Simulation summary

With GGA-PBEsol, we obtain for FePd4CoPt3 (space group Cm) a volume of 14.1 Å³ per atom.
Calculations on FeNi5 (space group Amm2) with N12 yield a DOS within ~0.4 eV of EF of 1.250 states/eV per atom, a spin polarization near the Fermi level of -57.85 % and a max. atomic spin moment ms of 2.605 Bohr magnetons.